According to r²SCAN, a Zn atom (bonded to 4 O; 3.62 Å from the defect) at an O vacancy (charge 0; the missing O was bonded to 4 Zn; nearest metals Zn at 1.5 Å, Zn at 1.8 Å, Zn at 1.9 Å, Zn at 3.2 Å and Zn at 3.3 Å) in amorphous 1:1:4 indium-gallium-zinc oxide (remark: such values missed their lab check; a learned potential made the glass; the sign means little, as η is near 1) has a ⁶⁷Zn quadrupole coupling constant (C_Q) of -22.1 MHz and a η_Q of 0.91.